First-principles data

When Ta(NH2)F3 on N-terminated ε-TaN(10-11) is calculated with r2SCAN+rVV10//rev-vdW-DF2 (remark: the same calculation in rev-vdW-DF2 missed its lab check), the formation energy relative to Ta(s), HF(g), NH3(g) and H2(g) is -7.84 eV. When CH3C adsorbed on the Cu (111) facet is calculated with RPBE//rev-vdW-DF2 (remark: the same calculation in rev-vdW-DF2 missed its lab check), the formation energy relative to CH4(g) and H2(g) is 3.45 eV. When cyclo-CH2CH2CH2CH2CH adsorbed on the Ni/Si-terminated NiSi(111) surface is calculated with rev-vdW-DF2 (remark: this method missed its lab check), the formation energy relative to CH4(g) and H2(g) is 2.71 eV. When an interstitial O2 molecule in amorphous Ga2O3 (mean over sites beside voids, Fermi level at the conduction band minimum, against O2 gas) is calculated with HSE06 (relaxed in HSE06) (remark: a learned potential made the glass; not checked against measurements, and a related check on crystals missed; without dispersion), the E_f (q = 0) is 0.89 eV, the E_f (q = -1) is -0.03 eV and the E_f (q = -2) is -1.21 eV. When a V_Si defect near SiO2-covered Si(001) (model 3) (3.3 Å past interface 2 into silicon, position bonded to 4 Si, electron chemical potential at the Si VBM, atomic chemical potential from Si) is calculated with HSE06 (remark: one site in one model; a nearby site is lower; a lower state of another sort isn't counted; the defect moves or rebonds away from this site; not checked against measurements), the E_f (q = -2) is 5.19 eV. We ran RPBE//rev-vdW-DF2 on cyclo-C(CH2CH3)CH2CH2CH2CH2CH2 adsorbed on Ru(10-15) (remark: the same calculation in rev-vdW-DF2 missed its lab check) and found that its formation energy relative to CH4(g) and H2(g) is 7.33 eV. We ran optB88-vdW//rev-vdW-DF2 on SiI adsorbed on Si-terminated MnP-type RhSi(011) (axes b < a < c) (remark: the same calculation in rev-vdW-DF2 missed its lab check; some starts fell apart, so it may be short-lived) and found that its reaction energy to form it from the gases SiH4, HI and H2 is -1.60 eV. We ran optB88-vdW//rev-vdW-DF2 on Mo(CO)4 adsorbed on the Mo (111) facet (remark: the same calculation in rev-vdW-DF2 missed its lab check) and found that its formation energy relative to Mo(s), CH4(g), H2O(g) and H2(g) is 3.30 eV. When interstitial F in amorphous In-Ga-O with an In/Ga atomic ratio of 1/5 (site occupied as fluoride at defect charge -1, F bound 1.99 Å from Ga and 2.20 Å from In, electron chemical potential at the CBM, ½F2 reference state) is calculated with HSE06 (relaxed in HSE06) (remark: a learned potential made the glass; not checked against measurements; one site in one model), the E_f (q = -1) is -3.65 eV. We ran optB88-vdW//rev-vdW-DF2 on adsorbed SiHF on Si-terminated CoSi2(111) (remark: the same calculation in rev-vdW-DF2 missed its lab check) and found that its reaction energy to form it from the gases HF, SiH4 and H2 is -1.92 eV. We ran HISS on an O vacancy near the interface of amorphous Al2O3 on β-Ga2O3(-201) (5.4 Å into the amorphous Al2O3 from interface 2, at a site bonded to 3 Al, Fermi level at the VBM of β-Ga2O3, against O2 molecules) (remark: one site in one model; not converged with the cell's size; a lower structure may be missing; not checked against measurements) and found that its E_f (q = +2) is -4.11 eV. We ran r2SCAN+rVV10//rev-vdW-DF2 on IrOCp adsorbed on Ir(111) (remark: the same calculation in rev-vdW-DF2 missed its lab check) and found that its formation energy relative to Ir(s), CH4(g), H2O(g) and H2(g) is 6.07 eV. When Co(CH3N(CH2)CH2CH2N(CH3)CH3) adsorbed on Al/Co-terminated CoAl(110) is calculated with optB88-vdW//rev-vdW-DF2 (remark: the same calculation in rev-vdW-DF2 missed its lab check), the formation energy relative to Co(s), CH4(g), NH3(g) and H2(g) is 5.14 eV. We ran rev-vdW-DF2 on CHCHC adsorbed on Rh(111) (remark: this method missed its lab check) and found that its formation energy relative to CH4(g) and H2(g) is 3.11 eV. When a molecule of O2 occupying an interstice of the amorphous In2O3 network (at a site next to a void, relaxing in charge state 0 to triplet O2 with one O–In bond of 2.50 Å and the other O not bonded to any metal, Fermi level at the CBM, relative to O2 gas) is calculated with HISS (remark: a learned potential made the glass; not checked against measurements, and a related check on crystals missed; without dispersion; one site in one model; includes a lasting rearrangement of the glass), the E_f (q = -2) is -1.18 eV. We ran HISS on interstitial-type H defect near the boundary of non-crystalline HfO2 on non-crystalline Al2O3 (z = 0.8 Å into a-Al2O3 (z = 0 at interface 2), nearest bonded atoms 1 O at q = +1 and 2 Hf at q = -1, εF = ε_VBM of a-HfO2, μ set by molecular H2) (remark: one site in one model; its depth differs with its charge; not checked against measurements) and found that its E_f (q = +1) is -3.57 eV. We ran RPBE//rev-vdW-DF2 on SiHN(CH3)2 adsorbed on Si-terminated TaSi2(10-12) (remark: the same calculation in rev-vdW-DF2 missed its lab check) and found that its energy of formation from CH4(g), NH3(g), SiH4(g) and H2(g) is 1.69 eV. We ran rev-vdW-DF2 on Ni(CH3CH(CH2)NC(CH3)NCH(CH3)CH3)/NiAl(110) (Al/Ni termination) (remark: this method missed its lab check) and found that its formation energy relative to Ni(s), CH4(g), NH3(g) and H2(g) is 6.88 eV. When amorphous InGaZnO4 with one O atom replaced by Cl (EF at CBM, vs. ½Cl2 and ½O2, original O-site coordination: 1 Ga (1.83 Å) + 3 In (2.11, 2.18, 2.27 Å)) is calculated with r2SCAN (remark: a learned potential made the glass; not checked against measurements; one site in one model; the ion has left its site, so it's more like an interstitial near a neutral vacancy; includes a lasting rearrangement of the glass), the E_f (q = -1) is 2.60 eV. When interstitial-type H defect near the boundary of non-crystalline HfO2 on non-crystalline In2O3 (depth of 6.8 Å in amorphous In2O3 from interface 2, 1 O neighbor(s) in charge state +1, 2 In neighbor(s) in charge state -1, EF = E_VBM of a-In2O3, referenced to molecular H2) is calculated with HISS (remark: one site in one model; its depth differs with its charge; not checked against measurements), the E_f (q = -1) is 4.86 eV. We ran HSE06 on oxygen vacancy in amorphous indium–gallium–zinc oxide (In:Ga:Zn atomic ratio 4:2:3) (site mean, EF set to the CBM, μ = ½E(O2)) (remark: a learned potential made the glass; not checked against measurements) and found that its E_f (q = +2) is 3.02 eV. We ran RPBE//rev-vdW-DF2 on cyclo[CH2CH2CH2CH2CH2CH] adsorbed on Mo/Si-terminated tetragonal MoSi2(110) (remark: the same calculation in rev-vdW-DF2 missed its lab check) and found that its formation energy relative to CH4(g) and H2(g) is 5.82 eV. We ran r2SCAN+rVV10//rev-vdW-DF2 on Ir(C2H4) adsorbed on Si-terminated IrSi(011) (axes b < a < c) (remark: the same calculation in rev-vdW-DF2 missed its lab check) and found that its formation energy referenced to solid Ir and gas-phase CH4 and H2 is 1.86 eV. We ran HSE06 (relaxed in HSE06) on one F atom replacing one O atom in amorphous Ga-Zn oxide (Ga:Zn atomic ratio 5:1) (for EF at the conduction band minimum and ½F2 and ½O2 reservoirs, at the oxygen site formerly bound to gallium at 1.84, 1.92 and 1.96 Å) (remark: a learned potential made the glass; not checked against measurements; one site in one model) and found that its E_f (q = +1) is 0.14 eV and its E_f (q = -1) is 0.97 eV. We ran HISS on F on O's site in amorphous In-Ga-Zn oxide (In:Ga:Zn = 4:1:1) (at an O site originally bonded to Ga at 1.98 Å, Zn at 2.05 Å, In at 2.11 Å, In at 2.21 Å, Fermi level at the conduction band minimum, against ½F2 and ½O2) (remark: a learned potential made the glass; not checked against measurements; one site in one model; may include the glass's own relaxation) and found that its E_f (q = +1) is -0.77 eV and its E_f (q = -1) is 0.26 eV. When interstitial O in amorphous In-Ga-Zn-O with an In:Ga:Zn atomic ratio of 3:1:1 (incorporated as peroxide when the defect charge is 0, one O forming bonds of 2.19 and 2.25 Å to In, the other of 2.05 Å to Zn and 2.23 Å to In, Fermi level at the CB minimum, chemical potential set by ½O2) is calculated with HISS (remark: a learned potential made the glass; not checked against measurements, and a related check on crystals missed; a single hole may be bound too weakly; one site in one model), the E_f (q = -1) is 0.14 eV. We ran r2SCAN+rVV10//rev-vdW-DF2 on BHN(C(CH3)(NCH(CH3)2))(CH(CH3)2)* on Co(0001) (remark: the same calculation in rev-vdW-DF2 missed its lab check; its magnetic state may differ from rev-vdW-DF2's) and found that its energy of formation from BH3(g), NH3(g), CH4(g) and H2(g) is 4.21 eV. We ran HSE06 on a single H2O inserted into amorphous In-Ga-Zn oxide (1:4:1 cation ratio) as an intact molecule or an OH pair (at a site beside a void where it rests at charge 0 as two hydroxyls, with O bonded to Ga at 1.84 Å, Zn at 2.09 Å, and O bonded to In at 2.21 Å, In at 2.26 Å, In at 2.44 Å, Fermi level at the conduction band minimum, against water vapour) (remark: a learned potential made the glass; not checked against measurements, and a related check on crystals missed; without dispersion; one site in one model) and found that its E_f (q = 0) is -0.93 eV. We ran optB88-vdW//rev-vdW-DF2 on CH adsorbed on Al/Sc-terminated Al3Sc(111) (remark: the same calculation in rev-vdW-DF2 missed its lab check) and found that its formation energy relative to CH4(g) and H2(g) is 1.21 eV. We ran r2SCAN+rVV10//rev-vdW-DF2 on CH2OH* on mixed Ru/Si-terminated RuSi(110) (CsCl structure) (remark: the same calculation in rev-vdW-DF2 missed its lab check) and found that its reaction energy to form it from the gases CH4, H2O and H2 is 1.41 eV. When one N atom replacing one O atom in amorphous In-Ga oxide (In:Ga atomic ratio 1:1) (at an O site originally bonded to Ga at 1.82 Å, In at 2.03 Å, Ga at 2.11 Å, Fermi level at the conduction band minimum, against ½N2 and ½O2) is calculated with DD-PBE0 (remark: a learned potential made the glass; not checked against measurements, and a related check on crystals missed; a single hole may be bound too weakly; one site in one model; includes a lasting rearrangement of the glass), the E_f (q = 0) is 4.60 eV. When oxygen vacancy in amorphous indium–gallium–zinc oxide (In:Ga:Zn atomic ratio 1:2:1) (mean over 6 sampled sites with 2 Ga + 1 Zn around O, Fermi level at the conduction band bottom, relative to ½O2) is calculated with HSE06 (remark: a learned potential made the glass; not checked against measurements), the E_f (q = +2) is 4.12 eV.